First-principles data

At the r²SCAN level, M'-type LuTaO4 shows a distance from oxygen to the closest atom in its first coordination shell of 1.874 angstrom and a d_max from O to its first coordination shell of 1.980 angstrom.
At the r²SCAN level, Pb2Ti4O9F2 (#12) shows a distance from oxygen to the closest atom in its first coordination shell of 1.773 angstrom and a d_max from O to its first coordination shell of 2.073 angstrom.
At the r²SCAN level, Mg2Cd3ZnO6 (P2/m) (-1.5% uniaxial strain along [010], other dimensions held) (remark: doubtful: the cell may not be fully relaxed) shows a distance from oxygen to the closest atom in its first coordination shell of 1.914 angstrom and a d_max from O to its first coordination shell of 2.533 angstrom.
According to r2SCAN+D3(BJ), C7H10O5 (P21) has a distance from oxygen to the closest atom in its first coordination shell of 0.988 angstrom and a d_max from O to its first coordination shell of 1.474 angstrom.
According to HSE06+D3, SeO2 (#26) (biaxially strained by +0.75% in the (100) plane) (remark: doubtful: two programs disagree under rev-vdW-DF2) has a distance from oxygen to the closest atom in its first coordination shell of 1.617 angstrom.
According to r²SCAN, monoclinic ZrO2 (#14) has a distance from oxygen to the closest atom in its first coordination shell of 2.056 angstrom and a d_max from O to its first coordination shell of 2.266 angstrom.
At the HSE06+D3 level, PNO2F6 (#12) shows a distance from oxygen to the closest atom in its first coordination shell of 1.122 angstrom and a d_max from O to its first coordination shell of 1.122 angstrom.
According to r²SCAN, Bi3SbO2S4 (Cm) has a distance from oxygen to the closest atom in its first coordination shell of 2.155 angstrom and a d_max from O to its first coordination shell of 2.232 angstrom.